Computed values

formula & symmetry & functional & remark & calculated VBM–CBM gap [eV] \\
\hline
KAuS₂ & P4/mbm & r2SCAN+rVV10 & - & 1.20 \\
MgGaF₃ & Pm-3m & GW (G0W0@r2SCAN) & - & 6.58 \\
Ni₁₃Sn₃Te₂ & I4/mmm & r2SCAN meta-GGA & - & 0.00 \\
Cs₄Mo₃O₁₀(OH)₂ & Fdd2 & r2SCAN meta-GGA & - & 4.74 \\
NbO₂Br & Ama2 & HSE06 hybrid DFT & - & 2.65 \\
SrSn & Cmcm & GGA-PBE & - & 0.00 \\
AcCBr & C2/m & r2SCAN+D4 & - & 0.00 \\
ThGeF₈ & P4/nbm & HSE06 hybrid DFT & - & 5.07 \\
DyNi₁₂B₆ & R-3m & r2SCAN meta-GGA & 4f levels left out & 0.00 \\
Rb₂CdO₂ & Pbcn & r2SCAN meta-GGA & - & 1.83 \\
Sr2Al6O11 & Pnnm & r2SCAN meta-GGA & - & 4.93 \\
Li2RaBaH6 & P4/mmm & DD-r2SCANH with spin-orbit coupling & - & 4.15 \\
defect chalcopyrite ZnGa₂S₄ & I-4 & HSE06+D3 & - & 3.68 \\
Ra₃Sc₂O₆ & Pc & HSE06 hybrid DFT & - & 3.39 \\
Rb₅TeCl₃ & Cmcm & HSE06 hybrid DFT & - & 2.42 \\
Hg₃In₂Ga₄S₁₂ & I-4 & HSE06 hybrid DFT & - & 2.46 \\